With HSE06 on r2SCAN+rVV10 geometries, we obtain for an unsupported 6-cation-layer (100) slab cleaved from ferroelectric o-Hf0.5Zr0.5O2 (Pca21) (polarized along c, alternating planes of hafnium and zirconium, 1 oxygen per 26 Å² of each face exchanged for 2 chlorine apiece) (remark: not checked against measurements) a vacuum level at the polarization's positive face minus that at its negative face of -0.59 eV. With LDA on r2SCAN+rVV10 geometries, we obtain for an unsupported 2-cation-layer (111) slab cleaved from ferroelectric o-HfO2 (Pca21) (P ∥ c, 4 × (O → 2 F) per face, 45 Å² cell) (remark: not checked against measurements; it may have no barrier to the lower form; only metastable) a vacuum level at the polarization's positive face minus that at its negative face of -0.35 eV. With PBEsol on r2SCAN+rVV10 geometries, we obtain for a substrate-free film of 6 cation layers cut parallel to (0001) from a wurtzite-type ZnO crystal (P63mc) (2×2 cell (36 Å²), adsorbed ion pairs at 1 per cell, F⁻ on the positive face, H⁺ on the negative face) (remark: not checked against measurements; unsure, as the film's gap is nearly or fully closed in r2SCAN+rVV10; sensitive to the arrangement of H) a vacuum level at the polarization's positive face minus that at its negative face of -2.05 eV. With r2SCAN+rVV10, we obtain for an unsupported 8-cation-layer (011) slab cleaved from ferroelectric o-ZrO2 (Pca21) (c as the polar axis, biaxial strain of -1.5%, no adsorbates) (remark: not checked against measurements; it may have no barrier to the lower form; only metastable) a vacuum level at the polarization's positive face minus that at its negative face of -1.77 eV.